Simulation summary

CuInSSe (space group P3m1), (11-20) surface, 6.0 Å film by PBE => EA 4.5 eV
strontium lanthanum gallate (SrLaGaO₄) (space group I4mm, #107) by MACE-MPA-0 (machine-learned potential) => ΔH_f -2.9 eV per atom